{"formula": "Si3N4", "case": "recoiling N atom, β-Si3N4 structure, off the threefold axes, bonded to 3 Si, 182-atom cell at 0 K, kicked along [-0.03 -0.1 0.13 1], 60° from pointing at a bonded neighbour, on a line that passes 0.3 Å from the Si atom 3.4 Å ahead", "xc": "r2SCAN molecular dynamics", "remark": "not checked against measurements", "total formation energy of the relaxed defects left by a recoil of 56.3 eV [eV]": 10.77, "total formation energy of the relaxed defects left by a recoil of 61.6 eV [eV]": 9.93}